First-principles data

| Formula | Space group | Theory | Cell volume per atom [Å3/atom] |
|---|---|---|---|
| Co₃RuNb₂ | P6₃/mmc, #194 | PET-OMat-S (machine-learned potential) | 13.4 |
| Ti3AlO | Cmcm | r²SCAN | 13.7 |
| Y₄N₂STeSe | Cm, #8 | WC | 22.3 |
| TiBaAsPO₈ | P3, #143 | LDA | 13.3 |